Calculated properties

BEEF-vdW on rev-vdW-DF2 geometries run on clean (-111) surface of monoclinic ZrO₂, ordered monolayer of the amine C18H39N (R-NH2 → RNH2*, R = octadecyl), 2.25 molecules per square nanometre, with 1 in the computational cell (remark: this kind of calculation missed its lab check; such changes were mostly too negative) finished: work function change upon coating (vacuum level shift, no band bending) = -1.36 eV
rev-vdW-DF2 run on bare Mo(110), ordered monolayer of the alkyne C12H5F17 (R-C≡CH → RCC* + ½ H2, R = 1H,1H,2H,2H-perfluorodecyl), 2.38 molecules per nm², 1 per cell (remark: this kind of calculation missed its lab check; such changes were mostly too negative) finished: WF shift vs. uncoated substrate = 0.02 eV
r2SCAN+rVV10 on rev-vdW-DF2 geometries run on pristine (101) face of TiO₂ in the anatase structure, ordered monolayer of the phosphonic acid C11H25O4P (R-PO(OH)2 → RPO3H* + H*, R = 11-hydroxyundecyl, H* on a surface anion), 5.17 molecules per square nanometre, with 2 in the computational cell (remark: this kind of calculation missed its lab check; such changes were mostly too negative; protons moved, so the layer isn't quite the equation's product) finished: work function change upon coating (vacuum level shift, no band bending) = -0.80 eV
optB88-vdW on rev-vdW-DF2 geometries run on clean Pt(111), ordered monolayer of the thiol C8H18S (R-SH → RS* + ½ H2, R = octyl), 5 molecules per square nanometre, with 1 in the computational cell (remark: this kind of calculation missed its lab check; such changes were mostly too negative; noisy by about 0.05 eV) finished: WF shift vs. uncoated substrate = -2.31 eV
r2SCAN+rVV10 on rev-vdW-DF2 geometries run on bare Cu(111), ordered monolayer of the carboxylic acid C9H18O2 (R-COOH → RCOO* + ½ H2, R = octyl), 5.21 molecules per nm², 2 per cell (remark: this kind of calculation missed its lab check; such changes were mostly too negative) finished: WF shift vs. uncoated substrate = -1.12 eV
rev-vdW-DF2 run on clean Co(0001), ordered monolayer of the alkyne C6H10 (R-C≡CH → RCC* + ½ H2, R = butyl), 5.44 molecules per square nanometre, with 2 in the computational cell (remark: this kind of calculation missed its lab check; such changes were mostly too negative) finished: WF shift vs. uncoated substrate = -1.45 eV
rev-vdW-DF2 run on bare (0001) surface of α-Al₂O₃, ordered monolayer of the phosphonic acid C11H25O4P (R-PO(OH)2 → RPO3H* + H*, R = 11-hydroxyundecyl, H* on a surface anion), 5.11 molecules per square nanometre, with 1 in the computational cell (remark: this kind of calculation missed its lab check; such changes were mostly too negative; protons moved, so the layer isn't quite the equation's product; includes a rearrangement of the surface) finished: work function change upon coating (vacuum level shift, no band bending) = -0.89 eV
r2SCAN+rVV10 on rev-vdW-DF2 geometries run on Si(111):H (1 H per topmost Si), ordered monolayer of the alkene C14H12 (Si-H* + R-CH=CH2 → Si-CH2CH2R*, R = biphenyl-4-yl), 3.13 molecules per square nanometre, with 2 in the computational cell (remark: this kind of calculation missed its lab check; such changes were mostly too negative) finished: work function change upon coating (vacuum level shift, no band bending) = -0.35 eV
rev-vdW-DF2 run on bare monoclinic HfO2(001), ordered monolayer of the amine C8H19N (R-NH2 → RNH2*, R = octyl), 3.79 molecules per nm², 1 per cell (remark: this kind of calculation missed its lab check; such changes were mostly too negative) finished: work function change upon coating (vacuum level shift, no band bending) = -2.50 eV
rev-vdW-DF2 run on clean Ta(110), ordered monolayer of the phosphonic acid C12H27O3P (R-PO(OH)2 → RPO3H* + ½ H2, R = dodecyl), 5.21 molecules per square nanometre, with 2 in the computational cell (remark: this kind of calculation missed its lab check; such changes were mostly too negative) finished: WF shift vs. uncoated substrate = -2.72 eV
BEEF-vdW on rev-vdW-DF2 geometries run on bare TiN(100), ordered monolayer of the carboxylic acid C3H6O2 (R-COOH → RCOO* + ½ H2, R = ethyl), 3.74 molecules per nm², 1 per cell (remark: this kind of calculation missed its lab check; such changes were mostly too negative) finished: WF shift vs. uncoated substrate = 0.22 eV
r2SCAN+rVV10 on rev-vdW-DF2 geometries run on SiO₂(0001) (α-quartz, 9.7 geminal SiOH/nm²), ordered monolayer of the silanetriol C11H26O3Si (O-H* + R-Si(OH)3 → O-Si(OH)2R* + H2O, R = undecyl), 4.87 molecules per square nanometre, with 1 in the computational cell (remark: this kind of calculation missed its lab check; such changes were mostly too negative; the silanes aren't cross-linked; includes a rearrangement of the surface) finished: work function change upon coating (vacuum level shift, no band bending) = -1.32 eV
rev-vdW-DF2 run on clean Ag(111), ordered monolayer of the thiol C12H26S (R-SH → RS* + ½ H2, R = dodecyl), 4.63 molecules per square nanometre, with 1 in the computational cell (remark: this kind of calculation missed its lab check; without the metal adatoms that real thiolates bind; such changes were mostly too negative) finished: WF shift vs. uncoated substrate = -0.58 eV
rev-vdW-DF2 run on 4H-SiC(0001), with one OH on each top Si atom, ordered monolayer of the silanetriol C8H20O3Si (O-H* + R-Si(OH)3 → O-Si(OH)2R* + H2O, R = octyl), 4.88 molecules per square nanometre, with 2 in the computational cell (remark: this kind of calculation missed its lab check; on the hexagonally stacked one of this polytype's two terraces; such changes were mostly too negative; the silanes aren't cross-linked) finished: work function change upon coating (vacuum level shift, no band bending) = 0.31 eV
r2SCAN+rVV10 on rev-vdW-DF2 geometries run on clean Ru(0001), ordered monolayer of the phosphonic acid C6H7O3P (R-PO(OH)2 → RPO3* + H2, R = phenyl), 3.97 molecules per square nanometre, with 2 in the computational cell (remark: this kind of calculation missed its lab check; such changes were mostly too negative) finished: WF shift vs. uncoated substrate = -1.22 eV
r2SCAN+rVV10 on rev-vdW-DF2 geometries run on clean (001) surface of monoclinic WO₃, ordered monolayer of the thiol C4H10S (R-SH → RS* + H*, R = butyl, H* on a surface anion), 1.84 molecules per square nanometre, with 1 in the computational cell (remark: this kind of calculation missed its lab check; such changes were mostly too negative; protons moved, so the layer isn't quite the equation's product) finished: work function change upon coating (vacuum level shift, no band bending) = -1.35 eV
BEEF-vdW on rev-vdW-DF2 geometries run on bare W(110), ordered monolayer of the phosphonic acid C4H11O3P (R-PO(OH)2 → RPO3* + H2, R = butyl), 4.04 molecules per nm², 2 per cell (remark: this kind of calculation missed its lab check; such changes were mostly too negative) finished: WF shift vs. uncoated substrate = -1.59 eV
BEEF-vdW on rev-vdW-DF2 geometries run on bare Cu₂O(111) surface, ordered monolayer of the carboxylic acid C11H5F17O2 (R-COOH → RCOO* + H*, R = 1H,1H,2H,2H-perfluorodecyl, H* on a surface anion), 3.23 molecules per square nanometre, with 1 in the computational cell (remark: this kind of calculation missed its lab check; such changes were mostly too negative; a non-stoichiometric surface may be more stable; includes a rearrangement of the surface) finished: work function change upon coating (vacuum level shift, no band bending) = 0.64 eV
rev-vdW-DF2 run on clean Au(111), ordered monolayer of the thiol C6HF5S (R-SH → RS* + ½ H2, R = pentafluorophenyl), 3.43 molecules per square nanometre, with 2 in the computational cell (remark: this kind of calculation missed its lab check; without the metal adatoms that real thiolates bind; such changes were mostly too negative; without the herringbone reconstruction) finished: WF shift vs. uncoated substrate = 0.14 eV